1. PtCu2Al [R3m]: GGA-PBEsol ΔHf -0.42 eV/atom